formula; space group; case; theory; remark; result
rhombohedral Sr2Cu2Al; R-3m; -1.2% equibiaxial strain in (0001); DFT-PBEsol; doubtful; strain energy E_s 3.252 meV atom⁻¹
rhombohedral Cd2Zn5Te7; R3m; (0001) plane strained biaxially by +1%, remaining dimensions unchanged; bond-order (force field); -; "strain energy E_s 1.784 meV atom⁻¹; direction-averaged in-plane stress σ_ip (positive for tension) 0.953 GPa"
TiNi2Ga; P4/mmm; +1.6% biaxial strain in the (001) plane, other dimensions held; PET-OMat-S (machine-learned potential); -; "strain energy E_s 6.356 meV atom⁻¹; direction-averaged in-plane stress σ_ip (positive for tension) 4.716 GPa"
Sr2CuWO6; I4/m; -0.75% biaxial strain in the (100) plane; CHGNet 0.3.0 (machine-learned potential); -; "strain energy E_s 0.723 meV atom⁻¹; direction-averaged in-plane stress σ_ip (positive for tension) -1.193 GPa"
rhombohedral Hg2Cd3S4Te; R3m; (10-10) plane strained biaxially by +2.25%, remaining dimensions unchanged; DFT-r2SCAN; -; "strain energy E_s 9.239 meV atom⁻¹; direction-averaged in-plane stress σ_ip (positive for tension) 2.487 GPa"
VCoGe; Pnma; -0.8% biaxial strain in the (001) plane; MACE-MPA-0 (machine-learned potential); -; "strain energy E_s 1.250 meV atom⁻¹; direction-averaged in-plane stress σ_ip (positive for tension) -1.917 GPa"
PbMg2Cl6; P-31m; +3.38% shear strain between [1-100] and [11-20]; PET-OMAD-S (machine-learned potential); -; "strain energy E_s 1.336 meV atom⁻¹; tangential stress 0.513 GPa"
triclinic Cd2Hg2Te3S; P1; [001] axis strained uniaxially by -3%; mBEEF; -; "strain energy E_s 2.126 meV atom⁻¹; uniaxial stress (tension positive) -0.749 GPa"
tetragonal Zn3P2; -; [001] axis strained uniaxially by -1.2%; DFT-PBEsol; -; "strain energy E_s 0.587 meV atom⁻¹; uniaxial stress (tension positive) -0.479 GPa"
tetragonal Pd4Si; P4/nmm; strained +1.2% in shear between [100] and [001]; PET-MAD-S 1.6 (machine-learned potential); -; "strain energy E_s 0.324 meV atom⁻¹; tangential stress 0.586 GPa"
tetragonal RuFe2ZnC; P4/mmm; [001] axis strained uniaxially by +2.4%; MACE-MPA-0 (machine-learned potential); -; "strain energy E_s 6.750 meV atom⁻¹; uniaxial stress (tension positive) 7.559 GPa"
trigonal GeSb4Te7; -; strained +3% in shear between [0001] and [1-100]; SCAN+rVV10; -; "strain energy E_s 2.810 meV atom⁻¹; tangential stress 0.984 GPa"
monoclinic Hf2Zr2Se7Te; Cm; [001] axis strained uniaxially by +2%; r2SCAN+D3(BJ); -; "strain energy E_s 3.420 meV atom⁻¹; uniaxial stress (tension positive) 2.091 GPa"
monoclinic HfMoSn2S8; C2/m; -0.8% equibiaxial strain in (001); PET-OMAD-S (machine-learned potential); -; "strain energy E_s 0.818 meV atom⁻¹; direction-averaged in-plane stress σ_ip (positive for tension) -0.722 GPa"
cubic V; Im-3m; [111] axis strained uniaxially by +0.75%; MEAM (force field); -; "strain energy E_s 0.317 meV atom⁻¹; uniaxial stress (tension positive) 0.999 GPa"
rhombohedral PtCo3Ni; R3m; [010] axis strained uniaxially by +1.5%; PET-OMat-S (machine-learned potential); -; "strain energy E_s 2.334 meV atom⁻¹; uniaxial stress (tension positive) 3.955 GPa"
monoclinic Mg2TaN3; C2/c; +1.5% uniaxial deformation along [010], cell otherwise fixed; MACE-MPA-0 (machine-learned potential); -; "strain energy E_s 1.301 meV atom⁻¹; uniaxial stress (tension positive) 2.238 GPa"
hexagonal SrTa4O11; P6322; [1-100] axis strained uniaxially by +1%; DFT-r2SCAN; -; "strain energy E_s 0.030 meV atom⁻¹; uniaxial stress (tension positive) 0.203 GPa"
rhombohedral SnPbSi4CGe5; R3; +0.8% equibiaxial strain in (0001); PET-MAD-S 1.6 (machine-learned potential); -; "strain energy E_s 1.292 meV atom⁻¹; direction-averaged in-plane stress σ_ip (positive for tension) 1.188 GPa"
rhombohedral RbKSrCr2O8; R3m; +4.5% equibiaxial strain in (0001); DFT-r2SCAN; -; "strain energy E_s 14.03 meV atom⁻¹; direction-averaged in-plane stress σ_ip (positive for tension) 3.012 GPa"
moganite (SiO2); C2/c; -1.6% equibiaxial strain in (010); non-SCC DFTB (tight binding); -; "strain energy E_s 1.094 meV atom⁻¹; direction-averaged in-plane stress σ_ip (positive for tension) -0.919 GPa"
monoclinic Rb2SrSn2S4; C2/m; +1% equibiaxial strain in (001); PET-OMAD-S (machine-learned potential); -; "strain energy E_s 0.872 meV atom⁻¹; direction-averaged in-plane stress σ_ip (positive for tension) 0.443 GPa"
orthorhombic SnBr2; Pnma; [001] axis strained uniaxially by -1.5%; rev-vdW-DF2; -; "strain energy E_s 0.270 meV atom⁻¹; uniaxial stress (tension positive) -0.182 GPa"
orthorhombic Ag2FeSnS4; Fmm2; -1% equibiaxial strain in (001); SevenNet-0 (machine-learned potential); -; "strain energy E_s 0.617 meV atom⁻¹; direction-averaged in-plane stress σ_ip (positive for tension) -0.419 GPa"